Computed values

| Formula | Space group | System | Functional | Remark | Result |
|---|---|---|---|---|---|
| sapphire (aluminium oxide) | - | silicon-zirconium pair (Si_Al–Zr_Al), charge 0, atom: Si with 3 O at 1.72 Å, part of the defect | PBEsol ΔSCF on r2SCAN geometries | such values missed their lab check; the frozen core may make Si's shifts 10 to 20% too large | Si 2p BE shift referenced to the silicon-on-aluminum defect with charge +1 -2.76 eV |
| amorphous In-Zn oxide (In:Zn = 1:2) | - | Zn atom (bonded to 4 O; 3.51 Å from the defect) at an O vacancy with one H 2.4 Å away (charge -1; as H on metal; the missing O was bonded to 2 In and 2 Zn; the metals nearest to the vacant site are In at 1.8 Å, Zn at 2.2 Å, In at 2.4 Å, Zn at 2.4 Å and Zn at 3.5 Å) | LAK on r2SCAN geometries | such values missed their lab check; a learned potential made the glass; it may ionize in a larger cell; metals trap two of the electrons, and in HSE06 such forms are almost never as stable as charge +1 | ⁶⁷Zn quadrupole coupling C_Q (eQV_zz/h) -15.8 MHz |
| bare Ru(0001) | - | one impact of a neutral 50 eV Ar atom, incident along the normal, on a line that passes 0.77 Å from Ru at the top and 1.30 Å from Ru 2.0 Å below the top, slab at 0 K | r2SCAN molecular dynamics | not checked against measurements; one trajectory, not a mean | number of unrestored bonds in the slab between the remaining atoms, after relaxing 9; N_new, new bonds in the slab between remaining atoms after relaxing 4 |
| dissociation of adsorbed Al(CH3)2Cl2 into adsorbed Al(CH3)Cl2 and CH3 on the Al-terminated (110) surface of D0₂₃ ZrAl3 | - | - | harmonic transition-state theory on RPBE//rev-vdW-DF2 | the saddle is mainly another motion than the bond's breaking; further bonds break past the saddle | log10(k1/s⁻¹), forward step, T = 200 °C 6.2; log10(k1/s⁻¹), forward step, T = 300 °C 7.3; log10(k1/s⁻¹), forward step, T = 400 °C 8.1; log10 kb (s⁻¹ per site, unit coverages) at 300 °C 4.8 |
| CF2/GaAs(110)-(OH,H) with one OH on every top Ga and one H on every top As | - | coverage 0.74 per nm², intact | ωB97M-V//r2SCAN+rVV10 | not checked against measurements; the surface is metastable, as it has a lower form; at best metastable, as a reacted form is lower in r2SCAN+rVV10; a bond of the surface opens | E_ads (negative for stable adsorption) -0.92 eV |
| clean (111)A surface of InP with 2×2 reconstruction | - | reaction Si2H6(g) → SiH3* + SiH3* (dissociative adsorption; SiH3 goes to the In atom and SiH3 to the P atom) at two bonded surface atoms (bare In and bare P), 1.80 nm² cell | r2SCAN+rVV10 | - | net charge of the reacting In atom from Bader analysis of the transition state 0.88 e; net charge of the reacting P atom from Bader analysis of the transition state -0.94 e |
| amorphous In-Ga-Zn oxide (In:Ga:Zn = 3:1:1) | - | Ga atom (bonded to 5 O; 3.85 Å from the defect) at an O vacancy holding two H (charge 0; as two H on metals; the missing O was bonded to 4 In; nearest metals In at 2.1 Å, In at 2.2 Å, In at 2.4 Å, In at 2.6 Å and In at 3.8 Å) | DFT (r2SCAN) | not checked against measurements; a learned potential made the glass; the structure isn't a minimum in HSE06; with the core hole its sign may differ | Ga 1s binding energy shift in the initial-state approximation, relative to the Ga mean in the pristine film -0.04 eV; initial-state Ga 1s core-level binding energy shift relative to the same atom in the defect-free structure -0.07 eV |
| diamond cubic silicon | - | gallium-cobalt pair (Ga_Si–Co_i), charge 0, spin 1, about C3v symmetry, nucleus: Si with 4 Si at 2.36 to 2.39 Å and 1 Co at 2.75 Å, 2.75 Å from the atom with the most spin, mean of 3 alike | PBEsol on HSE06 geometries | - | N↑ − N↓ in the atom's Voronoi cell 0.005 electrons |
| Cl replacing Al at the coincidence-site interface joining the (110) face of NiAl to the N-terminated (000-1) face of wurtzite AlN | - | substituting for Al 0.9 Å from the interface plane, one solute atom per 0.93 nm², matched at 8:11 surface cells, rotated by 12.4°, AlN strained by 3.7% and -2.7% | DFT (r2SCAN) | not checked against measurements; an idealized interface, with no sites tried inside the AlN | segregation energy relative to a substitutional site in bulk NiAl (negative = favorable segregation) -2.76 eV |
| hafnium dioxide (HfO2) | Pca2_1 | magnesium-scandium pair (Mg_Hf–Sc_Hf), charge 0, spin 1/2, about C1 symmetry, nucleus: Sc with 6 O at 2.02 to 2.26 Å, part of the defect, 4.17 Å from the atom with the most spin | hybrid DFT (HSE06) | not checked against measurements; a lower, rearranged state exists; the electron may be partly the host's own; the sign means little, as η is near 1 | eQV_zz/h at the ⁴⁵Sc nucleus -18.4 MHz; ηQ 0.90 |
| amorphous In-Ga-Zn oxide (In:Ga:Zn = 2:3:1) | - | Zn atom (bonded to 5 O at 1.94 to 2.18 Å), defect-free, quenched sample 4 | LAK on r2SCAN geometries | such values missed their lab check; a learned potential made the glass; the sign means little, as η is near 1 | ⁶⁷Zn quadrupole coupling C_Q (eQV_zz/h) 14.5 MHz |
| atomic N on the Al-terminated γ-TiAl(110) surface | - | indices of the four-atom cell, the most weakly bound atom of an adsorbed layer of 4.4 N atoms/nm² (3 per cell), with the others left on the surface, most stable site | rev-vdW-DF2 | - | height of N relative to the top atomic plane of the clean surface 0.63 Å; shortest N–Al distance 1.83 Å; shortest N–Ti distance 1.89 Å; distance from N to its nearest N neighbor in the adlayer 3.15 Å; QTAIM charge of N -1.96 e |
| reaction Hf(HCl)(NH2)Cp2Cl* → Hf(NH2)Cp2Cl* + HCl* on Hf/N-terminated HfN(100) | - | - | r2SCAN+rVV10//rev-vdW-DF2 | the same calculation in rev-vdW-DF2 missed its lab check; an adsorbate's ring lies on the surface, and has nearly left its metal; only an estimate, as no saddle converged; a reactant or product has no intact minimum; further bonds break past the saddle | activation barrier relative to the adsorbed reactant 0.07 eV |
| clean monoclinic ZrO2(-111) surface | - | N atom (in C4H10N; bonded to 2 C, and to Zr of the surface) of reacted Ta(NtBu)(NEt2)3 (split into C12H29N3Ta (on O and Zr) and C4H10N (on Zr)), coverage 0.56 per nm² | r2SCAN+rVV10 | other products may be lower | shortest N-C bond distance 1.46 Å; length of the longest nitrogen–carbon bond 1.47 Å; bond length between adsorbate N and surface Zr 2.16 Å; z − z(top heavy atom of the adsorbate-free surface) 0.8 Å |
| amorphous In-Ga-Zn oxide (In:Ga:Zn = 1:1:2) | - | hydroxyl's O at interstitial H (charge -1; with two electrons trapped on metals) | HSE06 ΔSCF on r2SCAN geometries | a learned potential made the glass; most sites may ionize in a larger cell; some sites aren't minima in HSE06; most sites include a lasting rearrangement of the glass; most sites are probably less stable than at charge +1 | 1-standard-deviation spread of the O 1s XPS chemical shift over 33 sites 0.45 eV |
| sphalerite zinc telluride | - | magnesium incorporated on the zinc sublattice (Mg_Zn), neutral | hybrid DFT (HSE06) | - | Mg self-force constant (same in all directions) 5.5 eV/Å² |
| SiO2(101) (α-cristobalite, 4.9 single silanols/nm²) | - | band of the bend of OH bonded to Si (mixed with the Si-O stretch of OH bonded to Si; 2 modes per cell) at the reacting site before the step O-SiMe3* + ZnEt2 → O-ZnEt* + SiMe3Et (earlier: SiMe3(NMe2) binds at O-H and loses NMe2 as HNMe2), 1.6 nm² cell | r2SCAN+rVV10 | - | assigned motion's contribution to the vibrational band 43 % |
| MgZnSe2 | P-4m2 | antimony incorporated on the zinc sublattice (Sb_Zn), an ordered alloy, with the pure elements as reservoirs | rev-vdW-DF2 with HSE06 band edges | not checked against measurements | defect formation energy E^f for a mid-gap Fermi level 2.24 eV; favoured charge state with the Fermi energy at the middle of the band gap 1 e |
| O on C's site near the interface of SiO2 on the polar faces of 4H-SiC | - | 0.5 Å into the 4H-SiC from interface 1, the Si face, (0001), of 4H-SiC against SiO2, at a site bonded to 4 Si, Fermi level at the VBM of 4H-SiC, against O2 molecules and graphite | HISS | one site in one model; its depth differs with its charge; not checked against measurements | defect formation energy in charge state +1 -2.96 eV |
| diffusion of subsurface F toward the Si-terminated IrSi(011) surface | - | axes b < a < c, 1.3 F atoms/nm², from its most stable site 2.15 to 4.3 Å deep to that up to 2.15 Å deep | RPBE on rescaled rev-vdW-DF2 geometries | not checked against measurements; a whole plane shifted sideways, so it may depend on the slab's size | overall activation barrier Ea (not ZPE-corrected) 0.42 eV |
| Ga on Si's site near the interface of Si3N4 on the polar faces of Al0.25Ga0.75N | - | 2.8 Å into the amorphous Si3N4 from interface 2, the N face, (000-1), of Al0.25Ga0.75N against Si3N4, at a site bonded to 4 N | hybrid DFT (HSE06) | one site in one model; a metastable level; involves a charge at which the stack's own anions bond to each other; not converged with the cell's size; this method missed its lab check; includes rebonding | 1D configuration coordinate offset ΔQ, charge states +1/0 4.2 amu^½ Å |
| reaction Cu(CF3C(O)CC(CF3)O)(cod)* → Cu(cod)* + CF3C(O)CC(CF3)O* on Al/Cu-terminated θ-CuAl2(101) | - | cod: 1,5-cyclooctadiene | rev-vdW-DF2 | this method puts whole depositions too far uphill | ΔE_rxn (species adsorbed separately) -0.87 eV |
| diamond-cubic Ge | Fd-3m | Al on Ge's site next to interstitial O, at the measured lattice, charge -1, Cs symmetry, local vibrational mode: the 2nd highest of 4 | DFT-PBEsol | - | harmonic wavenumber for a supercell of 64 lattice sites with single-k-point sampling 515 cm-1 |
| gaseous HfF4(py) | - | name: tetrafluoro(pyridine)hafnium | G0W0@ωB97X-D3(BJ)//ωB97X-D3(BJ) | not checked against measurements | vertical ionization energy from occupied level 19 (counted from the HOMO, degenerate levels as one) 30.4 eV; vertical ionization energy from occupied level 20 (counted from the HOMO, degenerate levels as one) 35.0 eV; vertical ionization energy from occupied level 21 (counted from the HOMO, degenerate levels as one) 35.7 eV |